First-principles data

According to DFT (r2SCAN), amorphous In44Zn31Sn13Ga12 oxide (remark: a learned potential made the glass) has a static dielectric constant of 14.5.
According to DFT (r2SCAN), amorphous Si63Ba37 oxide (remark: a learned potential made the glass) has a static dielectric constant of 9.00.
According to DFT (r2SCAN), amorphous Si33H26N23C18 at 2.713 g/cm³ (remark: a learned potential made the glass) has a static dielectric constant of 8.54.
At the DFT (r2SCAN) level, glassy 85.7SiO₂–5.8B₂O₃–8.5SrO (mol%) (remark: a learned potential made the glass) shows a static dielectric constant of 4.68.